DFT results

| Formula | Case | Theory | Computed gap at face [eV] |
|---|---|---|---|
| mixed-valence perovskite CsAuI3 | (001) slab, top layer half a layer of Cs, then I | r2SCAN+rVV10 | 0.54 |